DFT results

According to r2SCAN, monoclinic CaTiGe$_{2}$O$_{7}$ in C2 has a RI for light linearly polarised in the direction θ = 39° (from z), φ = 180° (from x) of 1.954, a refractive index for light polarized along the b axis of 1.964 and a RI for light linearly polarised in the direction θ = 51° (from z), φ = 0° (from x) of 2.001.

According to r2SCAN and r2SCAN+rVV10, orthorhombic Bi(HSeO$_{3}$)(SeO$_{3}$) in Cmc2$_{1}$ has a n (E ∥ a) of 1.964, a refractive index for light polarized along the b axis of 1.782 and an index of refraction for c-polarized light of 1.714.

According to r2SCAN and r2SCAN+rVV10, monoclinic ordered Sn$_{0.25}$Ge$_{0.75}$S in Pm has a RI for light linearly polarised in the direction θ = 75° (from z), φ = 180° (from x) of 3.252, a RI for light linearly polarised in the direction θ = 15° (from z), φ = 0° (from x) of 3.396 and a refractive index for light polarized along the b axis of 3.429.

At the r2SCAN level, C5H9ErN2O8 in C2221 shows a n (E ∥ a) of 1.580, a refractive index for light polarized along the b axis of 1.617 and an index of refraction for c-polarized light of 1.545.

At the r2SCAN level, rhombohedral Zn$_{3}$Al$_{2}$S$_{6}$ in R3 shows an ordinary index of refraction n$_{o}$ (E ⊥ c) of 2.211 and an index of refraction for c-polarized light of 2.230.

According to r2SCAN and r2SCAN+rVV10, BaAu2GeSe3S in P1 has a RI for light linearly polarised in the direction θ = 34° (from z), φ = −90° (from x) of 2.497, a RI for light linearly polarised in the direction θ = 57° (from z), φ = 99° (from x) of 2.640 and a RI for light linearly polarised in the direction θ = 86° (from z), φ = 6° (from x) of 2.837.

At the r2SCAN level, orthorhombic barium metasilicate in P2$_{1}$2$_{1}$2$_{1}$ shows a n (E ∥ a) of 1.687, a refractive index for light polarized along the b axis of 1.683 and an index of refraction for c-polarized light of 1.688. As measured, it has a refractive index of 1.67.

At the r2SCAN level, Zn2SnSe4 in I-4 shows an ordinary index of refraction n$_{o}$ (E ⊥ c) of 2.688 and an index of refraction for c-polarized light of 2.699.